First-principles data

With vdW-DF-cx, we obtain for Fe$_{3}$Ir [P6$_{3}$/mmc] (ε$_{biax}$ = -1.5% in the (0001) plane) a density of states within about 0.2 eV of the Fermi level of 1.183 states/eV per atom.
Calculations on Ir$_{2}$RhAl$_{4}$ [R-3m] with DFT (LDA) yield a density of states within about 0.2 eV of the Fermi level of 0.424 states/eV per atom.
Calculations on Rh$_{3}$NiAl$_{6}$ [Amm2] with BEEF-vdW yield a density of states within about 0.2 eV of the Fermi level of 0.452 states/eV per atom.
Calculations on VNi5Cu2 [I4/mmm] (+2.4% biaxial strain in the (001) plane, other dimensions held) with DFT (LDA) yield a density of states within about 0.2 eV of the Fermi level of 0.733 states/eV per atom.
Calculations on WNi$_{4}$Ag$_{3}$ [I4/mmm] (cell parameters taken from WPt$_{4}$Ag$_{3}$) with optB88-vdW yield a density of states within about 0.2 eV of the Fermi level of 0.695 states/eV per atom.
Calculations on CaIr$_{2}$In$_{2}$ [I4/mmm] (ε = +3% along [001], all other strain components zero) with DFT-PBEsol yield a density of states within about 0.2 eV of the Fermi level of 0.469 states/eV per atom, an energy relative to the unstrained cell of 9.845 meV/atom and a uniaxial stress, positive in tension of 5.174 GPa.
Calculations on Hf$_{3}$ScSb$_{2}$ [P-4m2] with rSCAN yield a density of states within about 0.2 eV of the Fermi level of 0.814 states/eV per atom.
Calculations on Mn$_{2}$Al$_{3}$Ga$_{3}$ [C222] (ε$_{biax}$ = -2.4% in the (001) plane) with DFT-r2SCAN yield a density of states within about 0.2 eV of the Fermi level of 0.258 states/eV per atom, a spin polarisation near the Fermi level of 63.70 % and a largest spin moment on one atom of 2.219 μB.
Calculations on Ti$_{6}$MoFe [I4/mmm] (+0.75% [001] uniaxial strain) with DFT (LDA) yield a density of states within about 0.2 eV of the Fermi level of 1.417 states/eV per atom.
With DFT-r2SCAN, we obtain for Hf$_{2}$InC MAX phase (ε = -3% along [1-100], all other strain components zero) a density of states within about 0.2 eV of the Fermi level of 0.236 states/eV per atom, an energy relative to the unstrained cell of 15.51 meV/atom and a uniaxial stress, positive in tension of -9.661 GPa.
Calculations on Co$_{3}$Pd [Pmmn] with DFT (LDA) yield a density of states within about 0.2 eV of the Fermi level of 0.799 states/eV per atom, a spin polarisation near the Fermi level of -60.45 % and a largest spin moment on one atom of 1.752 μB.
With vdW-DF2, we obtain for ZrTiGe [P-62m] (at 15 GPa) a density of states within about 0.2 eV of the Fermi level of 0.672 states/eV per atom.
With DFT-HSE06, we obtain for V3SiO [Cmcm] a density of states within about 0.2 eV of the Fermi level of 0.376 states/eV per atom.
Calculations on IrAgCu2Co4 [P3m1] with DFT (LDA) yield a density of states within about 0.2 eV of the Fermi level of 0.891 states/eV per atom, a spin polarisation near the Fermi level of -55.81 % and a largest spin moment on one atom of 1.753 μB.
With DFT-PBEsol, we obtain for RuSn$_{2}$ [I4/mcm] (-0.8% [100] uniaxial strain) a density of states within about 0.2 eV of the Fermi level of 0.639 states/eV per atom, an energy relative to the unstrained cell of 0.702 meV/atom and a uniaxial stress, positive in tension of -1.478 GPa.
Calculations on ZnZrPd$_{2}$ [P6$_{3}$/mmc] (cell parameters taken from MgZrPd$_{2}$) with r2SCAN+SOC yield a density of states within about 0.2 eV of the Fermi level of 0.562 states/eV per atom.
Calculations on Pt$_{7}$Cu [Fm-3m] (ε = +2% along [111], all other strain components zero) with DFT-HSE06 yield a density of states within about 0.2 eV of the Fermi level of 0.677 states/eV per atom.
With DFT-HSE06, we obtain for ZrPdAuTl [F-43m] a density of states within about 0.2 eV of the Fermi level of 0.301 states/eV per atom and a mean Fermi velocity of 8.286 10⁵ m/s.
Calculations on HfPd$_{4}$Al$_{3}$ [R-3m] (ε$_{biax}$ = -2% in the (0001) plane) with DFT-PBEsol yield a density of states within about 0.2 eV of the Fermi level of 0.516 states/eV per atom, an energy relative to the unstrained cell of 7.950 meV/atom and a mean in-plane stress, positive in tension of -3.998 GPa.
With rev-vdW-DF2, we obtain for Au$_{2}$AlInO$_{4}$ [R-3m] a density of states within about 0.2 eV of the Fermi level of 0.091 states/eV per atom.
Calculations on YCo$_{2}$NiGa$_{4}$ [R-3m] with DFT (LDA) yield a density of states within about 0.2 eV of the Fermi level of 0.577 states/eV per atom.
With vdW-DF2, we obtain for La2W2C3 [C2/m] a density of states within about 0.2 eV of the Fermi level of 0.402 states/eV per atom.
With rVV10, we obtain for NbS2 [R-3m] (+4.5% uniaxial strain along [1-100]) a density of states within about 0.2 eV of the Fermi level of 0.685 states/eV per atom, a mean Fermi velocity of 3.931 10⁵ m/s, an energy relative to the unstrained cell of 15.46 meV/atom and a uniaxial stress, positive in tension of 5.368 GPa.
With DFT (LDA), we obtain for ZrPd$_{5}$Zn [P4/mmm] a density of states within about 0.2 eV of the Fermi level of 0.532 states/eV per atom.
With BEEF-vdW, we obtain for YZnGa [P6$_{3}$/mmc] a density of states within about 0.2 eV of the Fermi level of 0.460 states/eV per atom.
With DFT-PBEsol, we obtain for VMo$_{8}$ [I4/mmm] (ε$_{biax}$ = +0.8% in the (001) plane) a density of states within about 0.2 eV of the Fermi level of 0.565 states/eV per atom, an energy relative to the unstrained cell of 2.911 meV/atom and a mean in-plane stress, positive in tension of 4.046 GPa.
With DFT-r2SCAN, we obtain for Cu$_{2}$Ge$_{3}$Se$_{5}$ [R-3m] a density of states within about 0.2 eV of the Fermi level of 0.265 states/eV per atom.
Calculations on Zr$_{3}$Al$_{4}$ [Immm] with optB88-vdW yield a density of states within about 0.2 eV of the Fermi level of 0.439 states/eV per atom.
Calculations on In$_{2}$CoSn [F-43m] with BEEF-vdW yield a density of states within about 0.2 eV of the Fermi level of 1.179 states/eV per atom and a mean Fermi velocity of 3.595 10⁵ m/s.
With LAK, we obtain for CaPdAs [P-6m2] a density of states within about 0.2 eV of the Fermi level of 0.458 states/eV per atom and a mean Fermi velocity of 6.335 10⁵ m/s.
With DFT-r2SCAN, we obtain for BaPt$_{2}$P [I4$_{1}$/amd] (ε$_{biax}$ = +3% in the (110) plane) a density of states within about 0.2 eV of the Fermi level of 0.291 states/eV per atom, an energy relative to the unstrained cell of 15.99 meV/atom and a mean in-plane stress, positive in tension of 3.296 GPa.
Calculations on InB$_{3}$P$_{3}$As [Cm] (ε$_{biax}$ = +1% in the (001) plane) with GFN1-xTB (tight binding) yield a density of states within about 0.2 eV of the Fermi level of 0.032 states/eV per atom.